Within DFT-r2SCAN, Sm2Y2BiSb (I4mm, no. 107) is found to have a crystal density of 7.46 g/cc, a formation energy with respect to competing phases of 23 meV atom⁻¹ and a N(EF) of 0.85 per eV per atom.
Within r2SCAN+D4, NH4SiBr3 (R3m, no. 160) is found to have a crystal density of 2.77 g/cc and a formation energy with respect to competing phases of 137 meV atom⁻¹.
Within DFT-PBE, NaBeP (P6_3/mmc, no. 194) is found to have a crystal density of 2.01 g/cc, a formation energy with respect to competing phases of -133 meV atom⁻¹ and an energy of cohesion of 3.24 eV atom⁻¹.
Within DFT-r2SCAN, Rb2ReOF4 (Cmcm) is found to have a crystal density of 4.90 g/cc, a formation energy with respect to competing phases of 18 meV atom⁻¹ and an energy of cohesion of 4.50 eV atom⁻¹.
Within r2SCAN+D4, B3N3Cl6 (R3) is found to have a crystal density of 2.12 g/cc and a formation energy with respect to competing phases of 316 meV atom⁻¹.
Within rev-vdW-DF2, LiBaSrPt3 (R3m, no. 160) is found to have a crystal density of 11.03 g/cc, a formation energy with respect to competing phases of 31 meV atom⁻¹ and a N(EF) of 0.62 per eV per atom.
Cr3WO8 (Immm, no. 71) was studied in r2SCAN+U, where its crystal density equals 6.36 g/cc, its formation energy with respect to competing phases equals 8 meV atom⁻¹ and its N(EF) equals 0.12 per eV per atom.
KCrS (P4/nmm, no. 129) was studied in DFT-r2SCAN, where its crystal density equals 3.09 g/cc, its formation energy with respect to competing phases equals 198 meV atom⁻¹, its energy of cohesion equals 3.22 eV atom⁻¹ and its N(EF) equals 0.05 per eV per atom.
La2I3 (P-3m1, no. 164) was studied in r2SCAN+rVV10, where its crystal density equals 5.98 g/cc, its energy of cohesion equals 3.98 eV atom⁻¹ and its N(EF) equals 0.464 per eV per atom.
BiCdSe2Cl (Pnma) was studied in r2SCAN+D3, where its crystal density equals 6.59 g/cc and its formation energy with respect to competing phases equals -4 meV atom⁻¹.
Within r2SCAN+rVV10, Al3AsO6 (R-3, no. 148) is found to have a crystal density of 4.01 g/cc, a formation energy with respect to competing phases of 17 meV atom⁻¹ and an energy of cohesion of 5.98 eV atom⁻¹.
Within DFT-r2SCAN, clinocervantite (SbO2) (NM calculation) is found to have a crystal density of 6.61 g/cc and an energy of cohesion of 4.24 eV atom⁻¹. In the lab, SbO2 (cervantite, Pna21) shows a density of 6.64 g/cm³ (synthetic). In the lab, SbO2 (phase not stated) shows a cohesive energy of 4.1853 eV per atom (0 K).
Within r2SCAN+rVV10, RuI3 (Pmmn, no. 59) is found to have a crystal density of 6.05 g/cc, a formation energy with respect to competing phases of 5 meV atom⁻¹ and an energy of cohesion of 2.90 eV atom⁻¹. Measurements on RuI3 (hexagonal, P63/mcm) find a density of 6 g/cm³ (298 K).
AgSO3F (P21) was studied in DFT-r2SCAN, where its crystal density equals 4.07 g/cc, its formation energy with respect to competing phases equals 18 meV atom⁻¹ and its energy of cohesion equals 3.81 eV atom⁻¹.
SrCaZn2Ga2 (P-3m1, no. 164) (NM calculation) was studied in DFT-r2SCAN, where its crystal density equals 4.87 g/cc, its energy of cohesion equals 2.54 eV atom⁻¹ and its N(EF) equals 0.294 per eV per atom.
Na2Li3AuS3 (Cccm, no. 66) was studied in DFT-r2SCAN, where its crystal density equals 3.53 g/cc, its formation energy with respect to competing phases equals 41 meV atom⁻¹ and its energy of cohesion equals 3.33 eV atom⁻¹.